Calculated properties

Within r²SCAN+D4, AuPS₂ (Pm) is found to have an effective mass of electrons of 0.35 m₀. Within DFT (r2SCAN), Sc₂RbCsO₄ (P6̄m2) is found to have an effective mass of electrons of 0.49 m₀. Within DFT (r2SCAN), InYSe₃ (P2₁/m) is found to have an effective mass of electrons of 0.27 m₀. Within OFR2, Zn₃CdSe₃Te (Cm) is found to have an effective mass of electrons of 0.10 m₀. Within rMGGAC, Rb₂SeCl₄Br₂ (I4/mmm) is found to have an effective mass of electrons of 0.57 m₀. Within MGGAC, ZrSc₂MgO₆ (R3) is found to have an effective mass of electrons of 2.00 m₀. Sc₃YO₈ (Cm) was studied in DFT (PBEsol), where its effective mass of electrons equals 1.55 m₀. Within DFT (r2SCAN), BeCdSi2As4 (I-4) is found to have an effective mass of electrons of 0.26 m₀. Within DFT (PBEsol), AgLi₃Sr₂Ba₂As₄ (Imm2) (remark: doubtful) is found to have an effective mass of electrons of 0.34 m₀. MgSrBa₂S₄ (Cmmm) was studied in DFT (LDA), where its effective mass of electrons equals 0.29 m₀. AgYSrSeTe₂ (Cmcm) was studied in DFT (r2SCAN), where its effective mass of electrons equals 0.54 m₀. Ca₂RbCsSb₂ (P4mm) was studied in hybrid DFT (HSE06), where its effective mass of electrons equals 0.23 m₀.